When Mo₂SnS₆ (P3̄m1) is calculated with rev-vdW-DF2, the energy of formation is -0.6 eV/atom. When K2PdBr3Cl (Amm2) is calculated with DFT-HSE06, the energy of formation is -1.4 eV/atom. Experimentally, LaCu5 (P6/mmm) has a formation enthalpy of -0.131 eV/atom (298 K). We ran DFT-PBEsol on LaCu₅ (F4̄3m) and found that its energy of formation is -0.1 eV/atom. We ran DFT-r2SCAN on Ca₂Ir₂Pb (Immm) and found that its energy of formation is -0.5 eV/atom. When WTi₂Si₂C₅ (R3m) is calculated with TM (remark: doubtful: it includes the strain energy of another functional's geometry), the energy of formation is 0.0 eV/atom. We ran DFT-PBEsol on YGaB₂O₆ (R3̄) and found that its energy of formation is -2.7 eV/atom. We ran MACE-MPA-0 (machine-learned potential) on Sc3ZnC (Cmcm) and found that its energy of formation is -0.4 eV/atom. When PbTe₃ (P4/nmm) is calculated with MACE-MPA-0 (machine-learned potential), the energy of formation is -0.2 eV/atom. We ran r2SCAN-L on La₃CP (Cmcm) (remark: doubtful: it includes the strain energy of another functional's geometry) and found that its energy of formation is -0.8 eV/atom. We ran PET-OMat-S (machine-learned potential) on Au₆CdSb (Pmm2) and found that its energy of formation is -0.1 eV/atom. We ran DFT (LDA) on Sr₃RuFe₂Se₉ (P3̄m1) (remark: doubtful: it includes the strain energy of another functional's geometry) and found that its energy of formation is -0.7 eV/atom. We ran r2SCAN+SOC on Pd₄Ag₂ZnCd (P4/mmm) and found that its energy of formation is -0.3 eV/atom. We ran DFT-PBEsol on CaYAg₂Ga₄ (Amm2) and found that its energy of formation is -0.5 eV/atom. We ran DFT-r2SCAN on K3Ba6Bi2SbO3 (C2/m) and found that its energy of formation is -1.7 eV/atom. We ran DFT-PBEsol on MnAuLi (I4mm) and found that its energy of formation is 0.0 eV/atom. When La₃CuTiSe₇ (P6₃) is calculated with PET-OMat-S (machine-learned potential), the energy of formation is -1.6 eV/atom. When Mg₂Cd₃ZnS₆ (P2/m) is calculated with SevenNet-0 (machine-learned potential), the energy of formation is -0.8 eV/atom. We ran r2SCAN+rVV10 on Ta₆W₅Mo (Immm) and found that its energy of formation is -0.1 eV/atom. When Hf₄InAl (Cmmm) is calculated with DFT-PBEsol, the energy of formation is -0.2 eV/atom. We ran r2SCAN+rVV10 on TiVMn2S8 (P-1) (P-1 order with 33% unlike pairs) and found that its energy of formation is -1.1 eV/atom. When Nb5W2 (R-3m) is calculated with DFT-HSE06, the energy of formation is 0.0 eV/atom. We ran SOGGA on MgBi₂O₆ (P4₂/mnm) and found that its energy of formation is -1.3 eV/atom. We ran SevenNet-0 (machine-learned potential) on Ti₅Se₄ (I4/m) and found that its energy of formation is -1.1 eV/atom. We ran DFT-HSE06 on Ba₂SrSn₂O₇ (I4/mmm) (remark: doubtful: it includes the strain energy of another functional's geometry) and found that its energy of formation is -2.4 eV/atom. We ran DFT-HSE06 on Na₂Li₂ZrS₂O₂ (C2/m) and found that its energy of formation is -1.9 eV/atom. We ran MS-PBEl on Ru3Pd3Al5In (Cmm2) (remark: doubtful: it includes the strain energy of another functional's geometry) and found that its energy of formation is -0.8 eV/atom. We ran RPA@r2SCAN on PtMnO₂ (R3̄m) and found that its energy of formation is -1.3 eV/atom. When CuIn2SbSe2 (I-4m2) is calculated with DFT (LDA), the energy of formation is -0.3 eV/atom. We ran DFT-PBEsol on Nb₂W₄C₃N₃ (P3m1) and found that its energy of formation is -0.5 eV/atom. We ran TM on ScAsSb (P4/nmm) and found that its energy of formation is -0.6 eV/atom. We ran DFT (LDA) on Cu2HgSiS4 (I-42m) (remark: doubtful: it includes the strain energy of another functional's geometry) and found that its energy of formation is -0.5 eV/atom. When RbTlAg2Te2 (P-3m1) is calculated with DFT-r2SCAN, the energy of formation is -0.5 eV/atom.